{"formula": "hydroxylated monoclinic HfO2(-111) slab carrying 2.3 terminal OH groups, 2.3 bridging OH groups and 2.3 H2O molecules per square nanometer of surface", "case": "surface O atom (bonded to 3 Hf, and to Ru of the adsorbate; 1.4 Å below the adsorbate-free surface's top heavy atom) beside intact adsorbed RuO4, at a coverage of 0.76/nm²", "xc": "r2SCAN ΔSCF on r2SCAN+rVV10 geometries", "remark": "its lab check passed, but had no case like this; a bond of the surface opens", "binding energy Eb of the oxygen 1s level with respect to the vacuum level of the surface without adsorbates (calibrated to one measured line) [eV]": 535.07, "O 1s binding energy shift relative to the substrate peak [eV]": 0.33, "initial-state part of BE(O 1s) − BE(substrate O 1s) [eV]": 0.57, "relaxation contribution to the O 1s chemical shift with respect to the substrate peak [eV]": -0.24}